formula	case	theory	remark	result
β-Si3N4(0001), surface coverage 6.0 NH2 nm⁻² and 6.0 NH nm⁻²	reaction Cr(CO)6 → Cr(CO)5* + CO (neutral ligand's displacement), 1.50 nm² slab cell	r2SCAN+rVV10	-	change in activation energy on including ZPE, with the adsorbed state as the initial state -0.05 eV; zero-point energy correction to the transition-state energy relative to the separated reactants -0.04 eV; zero-point vibrational contribution to ΔE_ads in the pre-reaction state 0.01 eV; ΔE_ZPE of the overall reaction, from separated reactants to separated products -0.03 eV
SiO2 (amorphous, F coverage 4.1 nm⁻²)	etch step (*O)2SiF2 + COF2(g) → (*O)SiF3 + *OCOF (COF2 breaking the Si-O back bond; once the site has reacted with 1 HF), cleavage of the 1.60 Å bond of the Si initially coordinated by F at 1.56 and 1.57 Å and O at 1.60 and 1.60 Å, cell area 1.45 nm²	r2SCAN+rVV10	one patch of a glass that a learned potential made; one site of one small amorphous model; the surface is metastable, as it has a lower form	ΔE_ZPE, adsorbed reactant to TS -0.02 eV; ZPE correction to the transition-state energy relative to the separated reactants 0.01 eV; vibrational zero-point correction to ΔE_ads of the unreacted molecule 0.02 eV; ZPE correction to ΔE_rxn (product relative to separated reactants) 0.03 eV